PBEsol predicts that a (0 1 0)-oriented Cd<sub>3</sub>STe<sub>2</sub> surface in Imm2, No. 44 (13.3 Å film) has an electron affinity (EA) of 4.25 eV.